Computed values

La4Pt3Cu [Pmm2]; r2SCAN meta-GGA; resistivity–mean free path product along the worst axis 18.9 ×10⁻¹⁶ Ω m²
La2CuZnO6 [R-3]; r2SCAN meta-GGA; Cu quadrupolar coupling constant C_Q (absolute value) 1.18 MHz; highest Cu NQR frequency 0.588 MHz; EFG tensor eigenvalue V_zz for Zn 0.69 ×10²¹ V/m²; electric field gradient asymmetry η at the zinc nucleus 0.00; Zn quadrupolar coupling constant C_Q (absolute value) 2.03 MHz; highest Zn NQR frequency 0.609 MHz
La2Pt4In3Sn [P-4m2]; r2SCAN meta-GGA; small-sphere absorption in water over the 400–700 nm range 24 μm²/μm³; small-sphere absorption in water over the 700–1350 nm range 5.7 μm²/μm³
FeCr2O8(NO2) [C2/m]; r2SCAN+U+rVV10 shifted to the HSE06 gap; direct absorption onset at α = 1 μm⁻¹ 3.18 eV; computed blueshift of the absorption onset from the bandgap 0.05 eV; direct absorption onset at α = 10 μm⁻¹ 3.55 eV; direct-transition absorption coefficient α(589 nm) 0.00 per μm; limiting efficiency of a 0.5-micrometre-thick solar cell based on the direct absorption spectrum 2.9 %
C4N4Te [P212121]; HSE06 hybrid DFT; computed direct gap E_g^dir 2.25 eV; computed band gap in the presence of spin-orbit coupling 2.26 eV; computed minimum vertical band gap in the presence of SOC 2.26 eV
CrMnSb2 [P-3m1]; r2SCAN meta-GGA; mean atomic volume 21.7 Å³ per atom
RbCoNbS3 [P21/m]; r2SCAN meta-GGA; ΔE_f -1.14 eV per atom
Ba3In2TeO9 [Immm]; r2SCAN meta-GGA; nearest-neighbour bond length d(Te–O) 1.93 Å; nearest-neighbour bond length d(In–O) 2.01 Å; nearest-neighbour bond length d(Ba–O) 2.83 Å
Co4Al [I4/m]; r2SCAN meta-GGA; imaginary dielectric function ε_2 (interband only) at 3 eV 11; imaginary dielectric function ε_2 (interband only) at 5 eV 6.1
Sc2Zn3Sn3 [Pmmm]; r2SCAN meta-GGA; resistivity–mean free path product along the worst axis 15.0 ×10⁻¹⁶ Ω m²
CsPr(SeO4)2 [P-3]; r2SCAN meta-GGA; EFG tensor eigenvalue V_zz for Cs 5.64 ×10²¹ V/m²; electric field gradient asymmetry η at the cesium nucleus 0.00; Cs quadrupolar coupling constant C_Q (absolute value) 0.467 MHz; highest Cs NQR frequency 0.100 MHz; EFG tensor eigenvalue V_zz for Se -6.14 ×10²¹ V/m²; electric field gradient asymmetry η at the selenium nucleus 0.00
RbGdSe2 [R-3m]; r2SCAN+rVV10; EFG tensor eigenvalue V_zz for Rb -5.17 ×10²¹ V/m²; electric field gradient asymmetry η at the rubidium nucleus 0.00; Rb quadrupolar coupling constant C_Q (absolute value) 16.7 MHz; highest Rb NQR frequency 8.35 MHz; EFG tensor eigenvalue V_zz for Gd 3.22 ×10²¹ V/m²; electric field gradient asymmetry η at the gadolinium nucleus 0.01
YSc4Pd5 [P4/mmm]; r2SCAN meta-GGA; spectral extent of optical hyperbolicity 0.00 eV; average interband dielectric loss factor ε″ over the 800–2500 nm band 23
KSbTeO6 [P312]; r2SCAN meta-GGA; mean atoms-in-molecules (AIM) basin volume for K 20.8 Å^3; mean atoms-in-molecules (AIM) basin volume for Sb 9.3 Å^3; mean atoms-in-molecules (AIM) basin volume for Te 8.8 Å^3; mean atoms-in-molecules (AIM) basin volume for O 16.5 Å^3
Se [C2/m]; r2SCAN+rVV10 shifted to the HSE06 gap; 589 nm refractive index for polarization 30° off the c-axis 4.30; b-axis refractive index at 589 nm 4.13; n (λ = 589 nm, E at 33° to a) 3.46; vs observed: Se (trigonal, P3121): refractive index = 2.8 (at 10600 nm, in the basal plane)
BaY4Al5 [P4/mmm]; r2SCAN meta-GGA; imaginary dielectric function ε_2 (interband only) at 3 eV 14; imaginary dielectric function ε_2 (interband only) at 5 eV 4.3
LaAu3Al3 [Pmmn]; r2SCAN meta-GGA; density of states at the Fermi level with spin-orbit coupling 0.41 per eV per atom
Y6AgAu5 [Cmmm]; r2SCAN meta-GGA; imaginary dielectric function ε_2 (interband only) at 3 eV 6.4; imaginary dielectric function ε_2 (interband only) at 5 eV 6.8
NpOBr2 [Cm]; r2SCAN+rVV10; average electron effective mass 7.70 m_e
K2Li14Pb3O14 [Immm]; HSE06 hybrid DFT; computed VBM–CBM gap 3.43 eV
Ba2CaUS6 [P21/c]; r2SCAN+rVV10; hull distance 0.0 meV atom⁻¹; crystal binding energy relative to isolated atoms 5.19 eV per atom; theoretical density 4.55 g/cm³; energy of formation including the spin-orbit interaction -2.094 eV per atom
Ni6CuAl [P4/mmm]; r2SCAN meta-GGA; colour parameter L* 84; a* 0.00; b* 2; chroma C* 2
ZrFeCo2 [R-3m]; r2SCAN meta-GGA (remark: metallic, and in good metals electrons carry most of the heat); K/G 2.51; longitudinal sound velocity 5.41 km/s; shear sound velocity 2.76 km/s; mean sound velocity v_m 3.09 km/s; Debye temperature (Θ_D) 385 K; minimum lattice thermal conductivity κ_min 1.1 W m⁻¹ K⁻¹
NaAgO [I4/mmm]; r2SCAN meta-GGA; EFG tensor eigenvalue V_zz for O -7.85 ×10²¹ V/m²; electric field gradient asymmetry η at the oxygen nucleus 0.02; O quadrupolar coupling constant C_Q (absolute value) 4.86 MHz; highest O NQR frequency 1.46 MHz
GdErAg2S4 [Cmm2]; HSE06 hybrid DFT (remark: 4f levels left out); computed direct gap E_g^dir 2.23 eV
LaHfIn6 [P4/mmm]; r2SCAN meta-GGA; In 5s orbital occupancy per atom 1.1; normalized first moment of the occupied In 5s projected density of states about E_F -5.53 eV; In 5p orbital occupancy per atom 1.9; normalized first moment of the occupied In 5p projected density of states about E_F -3.29 eV
BiPO4 [I41/amd]; r2SCAN shifted to the HSE06 gap; n_∞ 1.95; optical permittivity ε_opt 3.80; index of refraction n for 589 nm light 1.99; long-wavelength Δn 0.106; Δn at 589 nm 0.110; Abbe value 37
IrS2Br [R-3m]; r2SCAN shifted to the HSE06 gap; n_∞ 3.39; optical permittivity ε_opt 11.5; index of refraction n for 589 nm light 4.70; long-wavelength Δn 1.321; Δn at 589 nm 3.303; direct absorption onset at α = 1 μm⁻¹ 2.10 eV
Ta2AuAl [Pmmm]; r2SCAN meta-GGA; Ta 5d orbital occupancy per atom 4.1; normalized first moment of the occupied Ta 5d projected density of states about E_F -2.29 eV; Au 5d orbital occupancy per atom 9.4; normalized first moment of the occupied Au 5d projected density of states about E_F -5.56 eV; Al 3p orbital occupancy per atom 2.4; normalized first moment of the occupied Al 3p projected density of states about E_F -3.58 eV
Ba6SrIn2 [C2/m]; r2SCAN meta-GGA; In quadrupolar coupling constant C_Q (absolute value) 117 MHz; highest In NQR frequency 19.1 MHz
Ag2TcBr4F2 [P-1]; r2SCAN+rVV10; hull distance 21 meV atom⁻¹; crystal binding energy relative to isolated atoms 3.30 eV per atom; theoretical density 5.70 g/cm³
Bi2MnSnO6 [R3]; r2SCAN+U; E(VB) − E(VB−1) in the spin channel of the valence-band maximum 0.13 eV